Computed values

## AlSb, (11-20) slab, ca. 11 Å thick, outermost antimony exchanged for phosphorus
LAK results
EA: 3.81 eV